formula	case	theory	remark	total energy minus that of the polar form [meV per 8-atom cell]
an NbOI2-type monolayer of NbOCl2	in a form with the cell's two metals shifted opposite ways, on the polar form's lattice	DFT (r2SCAN)	not checked against measurements	10.32